PBE0-D3(BJ)/SMD//B3LYP-D4 gives the aqueous cleavage of the Si-C bond of Si(OH)-CH2 at a corner of the cage Si4(CH2)6, whose other corners bear H (a cluster model of SiC) by water (3 further explicit waters, in pure water, an alternative to the lowest path found, associative path) (remark: this method missed its lab check) a Gibbs free energy of activation ΔG‡ at 25 °C for the greatest climb from the reactants or any previously reached minimum of 206.8 kJ/mol.

r2SCAN molecular dynamics gives the recoil ejection of SiHF2 from the surface of (110)-oriented Si slab with one Si-H bond per top atom, to which 1.6 HF per nm² is then added (kick along the outward normal to the group SiHF2 as a whole, which has 1 Si-Si bond to the surface and whose Si lies 0.91 Å below the highest atom, 1.25 nm² cell at 0 K, one trajectory after a recoil of 4.869 eV) a SiHF$_2$ kinetic energy perpendicular to the surface at 14.8 fs of 4.17 eV, a SiHF$_2$ kinetic energy perpendicular to the surface at 29.8 fs of 3.15 eV, a SiHF$_2$ kinetic energy perpendicular to the surface at 47.8 fs of 2.15 eV, a SiHF$_2$ kinetic energy perpendicular to the surface at 70.3 fs of 1.25 eV and a SiHF$_2$ kinetic energy perpendicular to the surface at 103.3 fs of 0.45 eV.

rev-vdW-DF2 predicts that the PF(a) → F(a) + P(a) dissociation step on the Pt(111) facet has a d$_{TS}$(F-P), breaking bond of 2.21 Å, a modulus of the imaginary harmonic frequency of the transition structure on a rigid slab of 182 1/cm, a net atomic Bader charges summed over the adsorbate in the transition state of 0.06 e and a ZPE(TS) − ZPE(reactant state) of -0.05 eV.

r2SCAN predicts that an O atom (bonded to 3 Ga; to 4 Ga without the defect; 2.50 Å from the defect) at an O vacancy holding one H (charge -1; as H on metal; the missing O was bonded to 3 Ga; nearest metals Ga at 1.4 Å, Ga at 1.9 Å, Ga at 2.0 Å, Ga at 3.2 Å and Ga at 3.5 Å) in amorphous In-Ga-O with In:Ga = 1:5 (remark: not checked against measurements; a learned potential made the glass; metals trap two of the electrons, and in HSE06 such forms are almost never as stable as charge +1; without the cell's charged background, about 0.2 eV higher per unit of positive charge; with the core hole its sign may differ) has an initial-state chemical shift of the O 1s binding energy from its mean in the defect-free film of -0.17 eV and a defect-induced initial-state shift in the O 1s binding energy of the same atom of -0.24 eV.

r2SCAN predicts that gadolinium-doped HfO$_2$ in the polar Pca2_1 phase, Gd on 12.5% of cation sites with compensating V_O on 3.12% of O sites ((111) film at 0% biaxial strain, one quasi-random Hf28Gd4O62 cell, uniform polarization reversal through the tetragonal structure) (remark: not checked against measurements; the tetragonal structure is distorted) has an energy barrier for polarization reversal of 46.3 meV per formula unit, a total energy change on polarization reversal with the dopant configuration frozen of 40.8 meV per formula unit and a spontaneous polarisation along c, taken as half the switched charge of 36.2 μC/cm².

PBEsol on HSE06 geometries predicts that a Zn–vacancy defect pair (Zn$_{\mathrm{Ga}}$–V$_{\mathrm{N}}$) in GaN (charge +1, spin 1/2, about Cs symmetry, nucleus: Ga with 4 N at 1.93 to 1.98 Å, 3.08 Å from the atom with the most spin, mean of 2 alike) (remark: this charge is never the stable one; rough, as it's sensitive to the k-mesh; the isotropic part lacks core polarization) has an isotropic hf interaction constant a of ⁶⁹Ga of 38.3 MHz and a dipolar hyperfine coupling T(⁶⁹Ga) (A∥ = A$_{iso}$ + 2T) of 1.89 MHz.

RPBE at r2SCAN's lattice predicts that a Sr–H defect pair (Sr$_{\mathrm{La}}$–H$_{\mathrm{i}}$) in rhombohedral perovskite LaAlO$_3$ (charge 0, C1 symmetry, local vibrational mode: the 3rd highest of 3, a bend or wag of H across its bond to O) has a mode frequency (harmonic) of 998 1/cm.

r2SCAN on HSE06 geometries gives Cd at the Si position (Cd$_{\mathrm{Si}}$) in 4H-SiC (4H polytype, charge -1, spin 1/2, on the hexagonal site of Si, about C1 symmetry, nucleus: C with 4 Si at 1.88 to 1.89 Å, 2.87 Å from the atom with the most spin) (remark: in a test radical the isotropic part was over 25% off the all-electron value) a ¹³C isotropic hyperfine parameter a$_{iso}$ of 18.3 MHz and a dipolar part of the ¹³C hyperfine interaction, (A∥ − A$_{iso}$)/2 of 8.72 MHz.

r2SCAN predicts that interstitial Mo in zinc-blende BP (space group F-43m) (neutral) (remark: rough, as an atom is too loosely held to be harmonic) has a spring constant for stretching between molybdenum and the closest boron atom of 10.0 eV/Å², a bond-stretching force constant between molybdenum and each of its 2nd to 4th closest boron atoms of 9.3 eV/Å², a radial force constant k$_r$ between Mo and each of its 3 nearest P neighbours of 9.1 eV/Å² and a Mo–P stretching force constant for the 4th to 6th nearest P atoms of 9.1 eV/Å².

PBEsol gives AlN, layered hexagonal, buckling suppressed by constraint, cation-site dopants Sr (12.5%) and Si (12.5%) (stress-free, one quasi-random Al36Sr6Si6N48 cell) (remark: not checked against measurements) an a-axis lattice constant of 3.402 Å and a c-axis length of 4.297 Å.

PBEsol predicts that N in an interstitial site at the commensurate RuAl(110)/low-quartz SiO$_2$(0001) interface with O termination on the SiO$_2$ side (one solute atom per 1.26 nm², matched at 10:6 surface cells, rotated by 0°, SiO2 strained by 1.1% and -1%) (remark: the same calculation in r2SCAN missed its lab check; an idealized interface, with no sites tried inside the SiO2; the partner has distorted; the interface was relaxed in a higher electronic state; the conductor would break within itself first; the fracture surfaces are metastable; the bare oxygen-rich face may have a lower form) has a free-surface minus interface segregation energy per solute atom (Rice-Wang, negative = embrittling), with the solute on the RuAl fracture surface of 0.21 eV.

DD-PBE0 on HSE06 geometries predicts that Tc at the Al position (Tc$_{\mathrm{Al}}$) in sapphire (Al$_2$O$_3$) (charge -1, spin 1/2, about C3 symmetry, nucleus: Al with 6 O at 1.81 to 1.99 Å, 3.52 Å from the atom with the most spin, mean of 3 alike) has a ²⁷Al C$_Q$ of -4.53 MHz and a Voronoi spin population of the atom of 0.000 electrons.

HISS predicts that Cl at the O position (Cl$_{\mathrm{O}}$) in cubic Y$_2$O$_3$ (space group Ia-3) (net spin 0 μB at charge +1 and 1 μB at charge 0) (remark: this method missed its lab check) has a (0/+1) defect level above the top of the valence band of 5.57 eV and a (0/+1) defect level below the bottom of the conduction band of 0.85 eV.

rev-vdW-DF2 gives CO/ZrN(100), clean surface (coverage 0.73 per nm², intact) (remark: the same calculation in r2SCAN+rVV10 missed its lab check; the program warned about an electronic state) an adsorption energy (negative if bound) of -1.06 eV.

PBEsol + non-self-consistent spin-orbit coupling on rescaled r2SCAN geometries predicts that a freestanding 1.06 nm (110) film of AuAl$_2$ (space group Fm-3m) (5 atomic layers) has a g(E$_F$), electronic density of states per atom at the Fermi level of 0.385 states/(eV atom).

r2SCAN on HSE06 geometries predicts that an Al–Zn defect pair (Al$_{\mathrm{Ga}}$–Zn$_{\mathrm{Ga}}$) in monoclinic Ga$_2$O$_3$ (charge +1, spin 1, on the Ga site with 4 O at a mean 1.84 Å and the Ga site with 6 O at a mean 2.00 Å, about C1 symmetry, nucleus: Zn with 4 O at 1.85 to 2.02 Å, part of the defect, 2.02 Å from the atom with the most spin) has a ⁶⁷Zn electric quadrupole coupling e²qQ/h of -27.5 MHz and a Voronoi spin population of the atom of 0.018 electrons.

HISS gives a Ge vacancy near the SiO$_2$/Si$_{0.5}$Ge$_{0.5}$(001) interface (Si$_{0.5}$Ge$_{0.5}$ strained to Si) (2.0 Å into the Si0.5Ge0.5 from interface 2, at a site bonded to 1 Ge + 3 Si, Fermi level at the VBM of Si0.5Ge0.5, against Ge) (remark: one site in one model; the defect moves or rebonds away from this site; not converged with the cell's size; not checked against measurements) an E$_f$ (q = +2) of 4.10 eV and an E$_f$ (q = +1) of 3.50 eV.

r2SCAN gives a Ga atom (bonded to 4 O; 2.99 Å from the defect) at interstitial H (charge -1; as a hydroxyl; nearest metals Ga at 2.4 Å, Zn at 2.5 Å, In at 2.6 Å, Zn at 2.8 Å and Zn at 2.8 Å) in non-crystalline In–Ga–Zn oxide with [In]:[Ga]:[Zn] = 1:3:2 (remark: not checked against measurements; a learned potential made the glass; metals trap two of the electrons, and in HSE06 such forms are almost never as stable as charge +1; without the cell's charged background, about 0.2 eV higher per unit of positive charge; with the core hole its sign may differ) an initial-state chemical shift of the Ga 1s binding energy from its mean in the defect-free film of 0.33 eV and a defect-induced initial-state shift in the Ga 1s binding energy of the same atom of 0.10 eV.

rev-vdW-DF2//r2SCAN+rVV10 gives CH$_4$ on Cl-terminated Ge(111), all top-layer Ge dangling bonds capped by Cl (coverage 0.80 per nm², intact) (remark: not checked against measurements) an adsorption energy (negative if bound) of -0.09 eV.

HSE06 predicts that a P–vacancy defect pair (P$_{\mathrm{Si}}$–V$_{\mathrm{N}}$) in beta-Si$_3$N$_4$ (space group P6$_3$/m) (on the N site with 3 Si neighbours at a mean 1.74 Å, net spin 1 μB at charge -1 and 0 μB at charge -2) (remark: one charge is never the lowest (negative U); such energies were too low in their lab check) has a vertical transition energy for radiative electron capture, initial charge state -1 of 0.24 eV, an E$_{abs}$ for electron photoemission to the conduction band from q = -2 (vertical) of 2.95 eV, a vertical PL energy, valence band hole captured by the defect at q = -2 of 2.82 eV and a vertical optical transition energy for hole ionization at q = -1 of 5.53 eV.

optB88-vdW//rev-vdW-DF2 gives the step Al(CH$_3$)Cl* → AlCl* + CH$_3$* on the (001) surface of η2-CuAl (b < c < a) with Al/Cu termination (remark: the same calculation in rev-vdW-DF2 missed its lab check) an energy barrier for the surface reaction from the adsorbed initial state of 0.65 eV.

r2SCAN predicts that an In atom (bonded to 5 O; 2.47 Å from the defect) at an O vacancy (charge 0; the missing O was bonded to 2 Ga and 1 Zn; nearest metals Ga at 1.5 Å, Zn at 1.8 Å, In at 2.5 Å, Ga at 3.0 Å and Zn at 3.2 Å) in non-crystalline In–Ga–Zn oxide with [In]:[Ga]:[Zn] = 2:3:1 (remark: not checked against measurements; a learned potential made the glass; with the core hole its sign may differ) has an initial-state chemical shift of the In 1s binding energy from its mean in the defect-free film of -0.01 eV and a defect-induced initial-state shift in the In 1s binding energy of the same atom of -0.23 eV.

r2SCAN gives an O vacancy with added S near the interface of SiO$_2$ on the polar faces of 4H-SiC (0.7 Å into the amorphous SiO2 from interface 2, the C face, (000-1), of 4H-SiC against SiO2) (remark: one site in one model; not checked against measurements) a passivation reaction energy (negative if exothermic) exchanging atoms with orthorhombic S8 (Fermi level at mid-gap of 4H-SiC) of -0.65 eV and a passivation reaction energy (negative if exothermic) from H2S, releasing H2 (Fermi level at mid-gap of 4H-SiC) of -0.37 eV.

transition-state theory on r2SCAN+rVV10 predicts that the reaction O-H* + In(acac)3 → O-In(acac)2* + Hacac (first ligand exchange) on (101) surface of α-cristobalite SiO$_2$ with 4.9 Q³ silanols per nm² (1.63 nm² cell) (remark: this method missed its lab check on barriers; a higher saddle may lie on the way; the products lie above the transition state) has a base-10 log of the elementary-step rate constant, in s⁻¹, from the adsorbed initial state at 100 °C of 9.7, a base-10 log of the elementary-step rate constant, in s⁻¹, from the adsorbed initial state at 200 °C of 10.3, a base-10 log of the elementary-step rate constant, in s⁻¹, from the adsorbed initial state at 300 °C of 10.7 and a base-10 log of the elementary-step rate constant, in s⁻¹, from the adsorbed initial state at 400 °C of 11.0.

HSE06 predicts that an Al atom (bonded to 5 O at 1.82 to 2.02 Å; 2.9 Å from the defect's centre; 2.3 Å into the amorphous Al2O3 from the interface) at interstitial O (charge 0; 4.1 Å into the amorphous Al2O3 from the interface) in a stack of orthorhombic Hf0.5Zr0.5O2(100) on amorphous Al2O3 (remark: one small model of the interface; the alloy is an ordered stand-in; a lower structure may be missing) has an IAO atomic charge of aluminum in the electronic ground state of 1.32 e.

DD-RSH-CAM predicts that Ru at an interstitial site (Ru$_{\mathrm{i}}$) in WO$_3$ (space group P2$_1$/c) (remark: a lower state may be missing; a less sure level; less sure for a partly filled d or f shell; an unsure finite-size correction; this method missed its lab check) has a (+5/+6) defect level above the top of the valence band of 1.23 eV and a (+5/+6) defect level below the bottom of the conduction band of 2.63 eV.

r2SCAN+rVV10 predicts that N on 1L 1T-HfS$_2$ (one adsorbed atom) (remark: not checked against measurements; the adatom is metastable, as it's lower once it enters or rearranges the surface) has an E$_{ads}$ (vs. isolated atom, negative = bound) of -1.640 eV.

rev-vdW-DF2 on r2SCAN+rVV10 geometries predicts that one C atom on free-standing monolayer 1H-MoS2 with two S vacancies, one in each face and as close as they can be (remark: r2SCAN+rVV10 missed the one such barrier measured; only between two bound sites, not for getting free; partly strain, at r2SCAN+rVV10's lattice constant) has a barrier height for translocation through the sheet starting from where it lands of 0.49 eV.

r2SCAN gives an O atom (bonded to 4 In; 3.00 Å from the defect) at an O vacancy holding one H (charge +1; as H on metal; the missing O was bonded to 3 In and 1 Zn; nearest metals In at 1.9 Å, In at 2.3 Å, In at 2.3 Å, Zn at 2.7 Å and In at 3.3 Å) in amorphous In-Zn-O with In:Zn = 2:1 (remark: such values missed their lab check; a learned potential made the glass) a ¹⁷O quadrupole coupling constant (C_Q) of 2.46 MHz and an electric field gradient asymmetry parameter of 0.64.

HSE06 predicts that a Cd–H defect pair (Cd$_{\mathrm{Ga}}$–H$_{\mathrm{i}}$) in GaP (in its lowest form at each charge) (remark: the pair may not be bound; not checked against measurements) has a change in defect formation energy at -1.5% volumetric strain under hydrostatic deformation, charge state -2, Fermi level at the VBM of 102 meV, a change in defect formation energy at +1.5% volumetric strain under hydrostatic deformation, charge state -2, Fermi level at the VBM of -105 meV, a ΔE$_f$ at -2% biaxial strain in the (001) plane, lowest-energy defect orientation, q = -2, E$_F$ = E$_{VBM}$ of -17 meV, a ΔE$_f$ at +2% biaxial strain in the (001) plane, lowest-energy defect orientation, q = -2, E$_F$ = E$_{VBM}$ of -440 meV, a strain-induced shift in formation energy for the lowest-energy defect orientation, uniaxial stress along [110], -1% strain, q = -2, E$_F$ = E$_{VBM}$ of -93 meV and a strain-induced shift in formation energy for the lowest-energy defect orientation, uniaxial stress along [110], +1% strain, q = -2, E$_F$ = E$_{VBM}$ of -116 meV.

r2SCAN on r2SCAN+rVV10 geometries gives an O atom (in O2; bonded to O, and to Pd of the surface) of reacted O3 (split into O2 (on Pd) and O (on Pd)) on pristine Pd(111) (coverage 0.95 per nm²) (remark: other products may be lower) a net Bader charge of the oxygen atom in the ground state of -0.29 e, an O Bader charge (core-hole state, incl. hole charge) of -0.27 e and a Bader electrons gained by the adsorbate upon core-hole creation (overestimates the charge transfer) of 0.91.

r2SCAN on r2SCAN+rVV10 geometries predicts that a C atom (in C4CoO4; bonded to O and Co; one of 2 alike) of reacted Co2(CO)8 (split into 2 × C4CoO4 (on Cu)) on pristine Cu(111) (coverage 1.14 per nm²) (remark: other products may be lower) has a net Bader charge of the carbon atom in the ground state of 1.05 e, a C Bader charge (core-hole state, incl. hole charge) of 0.39 e and a Bader electrons gained by the adsorbate upon core-hole creation (overestimates the charge transfer) of 0.92.